* intermetallic Ta₃Nb in Fm3̄m: WC (remark: doubtful: it includes the strain energy of another functional's geometry) ΔH_mix from the Im3̄m end members Nb and Ta -0.444 meV atom⁻¹